According to hybrid DFT (HSE06), Sr9Bi2Te6 (space group Cmcm) has a calculated E$_{g}$ (direct) of 1.48 eV and a calculated E$_{g}$ (with SOC) of 1.18 eV.
According to DFT (r2SCAN), tetragonal Cu$_{5}$Ge$_{2}$Ni (space group P4/mmm) has a modulus of elasticity in shear of 54 GPa and a Young modulus of 145 GPa.
At the DFT (r2SCAN) level, triclinic N$_{7}$Ti$_{8}$ (space group P$\bar{1}$) shows a magnetization M of 0.0 μB per atom.
At the DFT (r2SCAN) level, the (21-31) surface of LiBa3SiTe4I3 (space group P63) shows a surface formation energy of 0.3 J/m^2.
At the DFT (r2SCAN) level, orthorhombic Ac$_{2}$HfSe$_{5}$ (space group Pnma) shows a compression modulus of 71 GPa.
According to r2SCAN+rVV10, orthorhombic BaCsSb (space group Pnma) has a modulus of elasticity in shear of 8 GPa and a Young modulus of 21 GPa.
At the r2SCAN+rVV10, for its lowest face level, trigonal Na$_{2}$Ba$_{4}$C$_{12}$H$_{7}$ (space group P$\bar{3}$m1) shows a surface energy γ of 0.38 J/m^2 and a Φ of 3.33 eV.
At the DFT (r2SCAN) level, trigonal Li$_{2}$S$_{8}$V$_{7}$ (space group P$\bar{3}$m1) shows a formation enthalpy of -1.3 eV atom⁻¹.
At the DFT (r2SCAN) level, orthorhombic O$_{12}$P$_{2}$WZr$_{2}$ shows a compression modulus of 67 GPa. Experiment gives it a bulk modulus of 61.3 GPa (298 K).
According to r2SCAN+rVV10, against HSE06's band edges, the P$_\text{S}$ defect in monoclinic Ag$_{3}$Al$_{5}$S$_{9}$ (space group C2) has a donor ionization energy of 2.48 eV, a dopant acceptor ionisation energy from the valence-band edge of 1.43 eV and a deepest defect transition level, from the nearer of the VBM and CBM of 1.43 eV.
According to r2SCAN+DMFT at 600 K with a fixed double counting, paramagnetic, antiperovskite Mn3ZnN (space group Pm-3m) (double counting: fixed, kelvin: 600) has an energy gap from paramagnetic DMFT of 0.0 eV and a largest instantaneous local magnetic moment along one axis from DMFT of 3.01 μ_B.
At the DFT (r2SCAN) level, orthorhombic AlIr$_{2}$O$_{6}$ (space group Pbcn) shows a compression modulus of 243 GPa.
According to DFT-PBEsol, tetragonal HfPdZr (space group P4/nmm) has a compression modulus of 130 GPa.
According to DFT (r2SCAN), cubic FeMoTi$_{2}$ (space group Fm$\bar{3}$m) has a crystallographic density D$_{x}$ of 7.02 g/cm³, an energy relative to competing phases of 103 meV atom⁻¹, an E$_{coh}$ of 4.99 eV atom⁻¹ and a Fermi-level density of states of 1.05 per eV per atom.
According to r2SCAN+rVV10, triclinic Ba$_{20}$CsO$_{20}$ (space group P1) has a flatness of the crystal's equilibrium form of 1 and a surface area fraction of the dominant form on the equilibrium crystal shape of 34 %.
At the DFT (r2SCAN) level, the cubic Ge$_{2}$Nd$_{2}$O$_{7}$ (411) surface (space group Fd$\bar{3}$m) shows a surface formation energy of 1.5 J/m^2.
At the r2SCANh level, triclinic Bi$_{8}$InIrO$_{48}$Sc$_{6}$Sr$_{16}$ (space group P$\bar{1}$) shows a calculated energy band gap of 1.4 eV.
According to r2SCAN+rVV10, trigonal CuTe (space group P$\bar{3}$m1) has a modulus of elasticity in shear of 12 GPa and a Young modulus of 33 GPa.
At the DFT (r2SCAN) level, the tetragonal Fe$_{2}$Ga (103) surface (space group I4/mmm) shows an E$_{vac}$ − E$_{F}$ of 4.7 eV.
According to r2SCAN+rVV10, Ba7Zn2In4Sn6Br2 (space group R-3m) has a crystallographic density D$_{x}$ of 5.66 g/cm³, an energy relative to competing phases of 26 meV atom⁻¹, an E$_{coh}$ of 3.47 eV atom⁻¹ and a Fermi-level density of states of 0.18 per eV per atom.
According to DFT (r2SCAN), rhombohedral DyO$_{6}$Tm$_{3}$ (space group R3) has a crystallographic density D$_{x}$ of 9.16 g/cm³ and an energy relative to competing phases of 49 meV atom⁻¹.
According to r2SCAN+rVV10, monoclinic Ga$_{2}$GeSe$_{4}$ (space group P2$_{1}$) has a magnetization M of 0.0 μB per atom.
According to r2SCAN+rVV10, the orthorhombic BaNbO$_{3}$ (010) surface (space group Cmcm) has an E$_{vac}$ − E$_{F}$ of 2.2 eV.
According to r2SCAN+rVV10, Ti2BCl2 (space group R-3m) has a crystallographic density D$_{x}$ of 3.65 g/cm³, an energy relative to competing phases of 21 meV atom⁻¹, an E$_{coh}$ of 5.25 eV atom⁻¹ and a Fermi-level density of states of 0.28 per eV per atom.